- B substituting for Si at the Mo(110)/4H-SiC(0001) interface, 1.22×10¹⁴ per cm²: DFT-r2SCAN (remark: the reference site may not be converged; a lone dopant may differ; an idealized interface; this method failed its lab check on Si and Ge) segregation energy (from the interior of 4H-SiC) -1.28 eV
- La4Rh3/diamond(110) Schottky contact: r²SCAN with HSE06 band edges (remark: this method failed its lab check) electron barrier 3.91 eV, hole barrier 1.39 eV
- Mo(110) bonded to B-ended aluminium diboride-structured VB2(0001): r²SCAN+rVV10 (remark: this method failed its lab check) work of separation 5.61 J/m², work of adhesion (at most twice the metal's surface energy) 5.61 J/m², contact angle 48 degrees
- AlInN2(100) [wurtzite (11-20)]/Sr2TiO4(001) heterointerface: r²SCAN+rVV10 with HSE06 band edges valence offset (film less substrate) 2.60 eV, conduction offset (film less substrate) 1.58 eV
- ErSi/ZnO(000-1) Schottky contact: r²SCAN with HSE06 band edges (remark: this method failed its lab check; 4f levels left out) electron barrier -0.79 eV, hole barrier 3.29 eV
- amorphous Al2O3–crystalline Ru3Sc interface, with 7 interfacial O atoms per nm²: r²SCAN with HSE06 band edges (remark: a learned potential made the glass; doubtful) hole barrier 3.923 eV
- P42/nmc ZrO2(100) on Ia-3 Dy2O3(110): r²SCAN+rVV10 with HSE06 band edges (remark: 4f levels left out) valence offset (film less substrate) 0.06 eV, conduction offset (film less substrate) 0.26 eV
- ReSi on ZnO(000-1): DFT-r2SCAN interface energy -1.26 J/m²
- SnO2(100)/ZrGeTe4(010) heterointerface: r²SCAN+rVV10 with HSE06 band edges valence offset (film less substrate) -3.16 eV, conduction offset (film less substrate) -0.94 eV
- amorphous HfO2–crystalline RuW interface, with 7 interfacial O atoms per nm²: DFT-r2SCAN (remark: a learned potential made the glass; this method failed its lab check) effective work function 5.072 eV
- Ni(111) bonded to A-type sesquioxide-structured La2O3(0001): r²SCAN+rVV10 (remark: this method failed a lab check: a work of adhesion's change between two substrates) work of separation 1.38 J/m², work of adhesion (at most twice the metal's surface energy) 1.38 J/m², contact angle 116 degrees
- bilayer with MoSeS on top of ZrSe2: r²SCAN+rVV10 with HSE06 band edges electron barrier from the lower sheet into the upper 0.544 eV
- C2/m Al2O3(100) on F-43m TiCoSb(100): r²SCAN+rVV10 with HSE06 band edges valence offset (film less substrate) -3.45 eV, conduction offset (film less substrate) 1.79 eV
- cubic C(111) on top of SrGeO3(10-1): r²SCAN+rVV10 shortest distance across 1.40 Å
- O in an interstitial site at the interface between Sc3Si5(11-20) and the Si(001) substrate, 1.12×10¹⁴ per cm²: DFT-r2SCAN (remark: another sort of site lies lower; an idealized interface; this method failed its lab check) energy relative to the main interface site (as an interstitial, in the interior of Si) 1.50 eV, energy relative to the main interface site (as an interstitial, in the interface) 0.00 eV, energy relative to the main interface site (as an interstitial, in the interior of Sc3Si5) 1.02 eV, energy relative to the main interface site (in place of Si, in the interior of Sc3Si5) 0.92 eV
- TbZn(111) on top of TiSi2(010) [Fddd]: r²SCAN+rVV10 work of separation 3.48 J/m², shortest distance across 2.83 Å, contact potential -2.15 eV
- CuPd(110) bonded to ζ-Fe2N-structured Mo2C(110): r²SCAN+rVV10 work of separation 3.75 J/m², work of adhesion (at most twice the metal's surface energy) 3.75 J/m², contact angle 23 degrees, spacing 1.71 Å
- Rh(111) bonded to Al-ended 211 MAX-structured Ti2AlC(0001): r²SCAN+rVV10 spacing 1.91 Å
- S in place of Ge or Si at the interface of Si on Si0.75Ge0.25(001), 1.66×10¹⁴ per cm²: DFT-HSE06 (remark: the alloy is an ordered stand-in) energy relative to the main interface site (in place of Ge, in the interior of Si0.75Ge0.25) -0.01 eV, energy relative to the main interface site (in place of Ge, in the third atomic layer of Si0.75Ge0.25) 0.00 eV, energy relative to the main interface site (in place of Ge, in the second atomic layer of Si0.75Ge0.25) 0.00 eV, energy relative to the main interface site (in place of Si, in the interior of Si) 0.06 eV
- Bi in place of Si at the interface of NiSi2(111) on Si(111), type B, 1.95×10¹⁴ per cm²: DFT-r2SCAN (remark: a nearly equal site gives another shift; an idealized interface; this method failed its lab check) energy relative to the main interface site (in place of Si, in the interior of Si) 0.59 eV, energy relative to the main interface site (in place of Si, in the sixth atomic layer of Si) 0.50 eV, energy relative to the main interface site (in place of Si, in the third atomic layer of Si) 0.30 eV, energy relative to the main interface site (in place of Si, in the second atomic layer of Si) 0.15 eV, energy relative to the main interface site (in place of Si, in the first atomic layer of Si) 0.08 eV, energy relative to the main interface site (in place of Si, in the first atomic layer of NiSi2) 0.00 eV
- NaSbO3/NaTa0.5Nb0.5O3 heterostructure, (001) orientation, at the in-plane lattice constant of NaTa0.5Nb0.5O3: a dielectric-dependent hybrid with spin–orbit coupling (remark: this method failed a lab check: barrier for electrons) electron barrier from the first layer into the second 1.000 eV
- In0.1875Al0.8125Sb/AlSb heterostructure, (001) orientation, at the in-plane lattice constant of In0.1875Al0.8125Sb: HSE06 with spin–orbit coupling electron barrier from the first layer into the second -0.103 eV, hole barrier from the first layer into the second 0.041 eV, theoretical first layer's gap 1.482 eV, theoretical second layer's gap 1.420 eV
- P63/mcm Nb5N6(0001) on Pnnm OsAs2(010): r²SCAN+rVV10 with HSE06 band edges (remark: this method failed a lab check: a barrier's change between two metals on one substrate) electron barrier 0.34 eV, hole barrier 0.91 eV
- ZnGeAs2(101)/CuInSe2(101) heterointerface, coincidence cell 2: r²SCAN+rVV10 with dielectric-dependent hybrid r²SCAN band edges (remark: this method missed its lab check) valence offset (film less substrate) 0.46 eV, conduction offset (film less substrate) 0.66 eV